DFT results

ZrPd7Al2 [I4/mmm] / DFT (r2SCAN) / n(Zr 4d) per atom summed over filled states 2.7 / occupied Zr 4d band centre relative to E_F -3.26 eV / n(Pd 4d) per atom summed over filled states 9.3 / occupied Pd 4d band centre relative to E_F -3.40 eV / n(Al 3p) per atom summed over filled states 2.0 / occupied Al 3p band centre relative to E_F -3.59 eV
Pd2AuZn4 [I4/mmm] / DFT (r2SCAN) / electronic DOS at the Fermi energy 0.28 per eV per atom
FeCo3B4 [Pm] / DFT (r2SCAN) / mean Bader charge on iron atoms 0.52 e / mean Bader charge on cobalt atoms 0.24 e / mean Bader charge on boron atoms -0.31 e
Na2S2O8 [P-1] / r²SCAN shifted to the HSE06 gap / refractive index n (λ → ∞) 1.55 / ion-clamped dielectric constant 2.41 / RI at 589 nm 1.56 / zero-frequency electronic birefringence Δn(0) 0.114 / Δn at 589 nm 0.122 / Abbe value 72
AgMgRuF6 [P-31c] / DFT (r2SCAN) / magnetic polarization J 0.092 T
FeBr2Cl [Imm2] / r²SCAN+U+rVV10 / theoretical band gap 1.89 eV
Ti3NbFe4 [P4/mmm] / DFT (r2SCAN) / principal EFG component V_zz at the Nb site 0.35 ×10²¹ V/m² / EFG asymmetry parameter η at the Nb site 0.00 / magnitude of C_Q(Nb) 2.74 MHz / highest pure quadrupole resonance frequency of niobium 0.456 MHz
Ge3O4 [P42/mbc] / DFT (r2SCAN) / theoretical minimum direct energy gap 2.56 eV
Co3FeO8 [Cc] / r²SCAN+U / m* of holes at 15° from the a-axis 4.8 m_e / hole effective mass at 15° from the normal to the ab plane 7.8 m_e / effective mass of holes in the b direction 14 m_e
C14H19BF2O3 [P-1] / r²SCAN+rVV10 / n(O 2p) per atom summed over filled states 4.5 / normalized first moment of the occupied O 2p projected density of states about the VBM -5.02 eV / n(F 2p) per atom summed over filled states 5.5 / normalized first moment of the occupied F 2p projected density of states about the VBM -4.46 eV
CrIrGa2 [Fm-3m] / DFT (r2SCAN) / n(Cr 3d) per atom summed over filled states 5.1 / occupied Cr 3d band centre relative to E_F -2.70 eV / n(Ir 5d) per atom summed over filled states 8.1 / occupied Ir 5d band centre relative to E_F -3.57 eV / n(Ga 4s) per atom summed over filled states 1.0 / occupied Ga 4s band centre relative to E_F -8.19 eV
Zr4SnC2P [P-6m2] / DFT (r2SCAN) / 4d-projected local density of states at the Fermi level per eV per zirconium atom 0.45 / 5s-projected local density of states at the Fermi level per eV per tin atom 0.009 / 5p-projected local density of states at the Fermi level per eV per tin atom 0.087 / 2p-projected local density of states at the Fermi level per eV per carbon atom 0.032 / 3p-projected local density of states at the Fermi level per eV per phosphorus atom 0.054
popovite (Cu5O2(AsO4)2) / r²SCAN shifted to the HSE06 gap / refractive index n (λ → ∞) 2.03 / ion-clamped dielectric constant 4.12 / RI at 589 nm 2.12 / zero-frequency electronic birefringence Δn(0) 0.202 / Δn at 589 nm 0.241 / Abbe value 14
Y6In5Ga [Cmmm] / DFT (r2SCAN) / width of the photon-energy range with hyperbolic dispersion 0.00 eV / average imaginary part of the interband relative permittivity (800–2500 nm) 30
NaRa2AmO6 [Fm-3m] / DFT (r2SCAN) / effective mass of electrons 27.00 m_e
LaCu4 [I4/mmm] / DFT (r2SCAN) / ratio of absorption cross-section to particle volume for a small sphere suspended in water at wavelengths of 400 to 700 nm 20 μm²/μm³ / ratio of absorption cross-section to particle volume for a small sphere suspended in water at wavelengths of 700 to 1350 nm 4.6 μm²/μm³